| Crystal | Space group | System | Theory | Remark | Electron work function [eV] |
|---|---|---|---|---|---|
| ScTi2N3 | Immm | (0 1 0) surface, 8.6 Å film | r²SCAN | - | 2.44 |
| LaZrSi | P4/nmm | (1 0 0) surface, 6.4 Å film | AM05 | - | 2.64 |
| BaTiNiAs2 | I-4m2 | (100) surface, 6.0 Å film | r²SCAN | - | 3.66 |
| SrMg5In2 | Immm | (0 1 0) surface, 4.3 Å film | r²SCAN+D3(BJ) | - | 3.25 |
| In2PAs | P4/mmm | (1 1 0) surface, 13.9 Å film | HSE | - | 4.78 |
| NbPd2 | I4/mmm | (110) surface, 11.8 Å film | r²SCAN | - | 4.71 |
| Os2B3 | P6_3/mmc | (10-10) surface, 10.1 Å film | DFT-LDA | - | 5.46 |
| HfTa6Mo2 | C2/m | (100) surface, 9.8 Å film | GGA-PBEsol | - | 4.05 |
| TaNbAgS4 | P3m1 | two-dimensional structure, 2 layers | DFT-LDA | doubtful | 6.02 |
| Rh3Pd | P4/mmm | (110) surface, 5.7 Å film | GAM | - | 4.77 |
| PdNi4 | - | (110)-oriented slab, about 8 Å thick ({210} on the underlying cubic axes) | HSEsol | doubtful | 4.22 |
| MnFe5Ni6 | C2/m | (1 0 0) surface, 18.2 Å film | GAM | - | 4.62 |